formula, space group, system, method, remark, result
Ca2CrP3, "P-1, #2", -3% biaxial strain in the (001) plane, PET-OMAD-S (machine-learned potential), -, strain energy 8.965 meV/atom; average in-plane stress (σxx + σyy)/2 (tensile > 0) -2.780 GPa
Sr2NiCu, "P63/mmc, #194", -, MACE-MPA-0 (machine-learned potential), without LO-TO splitting, highest optical phonon frequency at Γ 184 cm⁻¹
TiPtCo2, "P21/m, #11", -, EAM (force field), -, volume per atom 13 Å^3/atom
C2H2N2O, "Pnma, #62", -, evGW0@r2SCAN, -, theoretical VBM–CBM gap 8.0 eV
UGe3, "Pm-3m, #221", -, r²SCAN, -, bulk modulus 116 GPa
NiAl2B2, "P4/mbm, #127", -, HSE, -, second-order elastic constant C44 71.45 GPa; Voigt-Reuss-Hill Poisson ratio ν_VRH 0.243; isotropic aggregate VP 8.749 km/s; S-wave velocity of the polycrystalline material 5.094 km/s; θD from elastic constants 790.8 K
AlB3N2As2, Pmm2, -, RPA@r2SCAN, -, formation energy per atom 0.1 eV per atom
GdPdAl, P-62m, -, MVS, -, magnetization M 2.5 μB per atom
NiGa2P3, "Cm, #8", -, PET-OMat-S (machine-learned potential), without LO-TO splitting, highest optical phonon frequency at Γ 373 cm⁻¹
LiHfRhGe, "F-43m, #216", -, WC, -, volume per atom 15 Å^3/atom
PtLi7, "Fm-3m, #225", -, DFT-LDA, -, D(E) averaged from about 0.2 eV below to about 0.2 eV above EF 0.357 states/eV per atom
antifluorite rubidium(I) oxide, -, -, DFT-LDA, -, Voigt-Reuss-Hill Poisson ratio ν_VRH 0.341; isotropic aggregate VP 3.372 km/s; S-wave velocity of the polycrystalline material 1.656 km/s; θD from elastic constants 192.7 K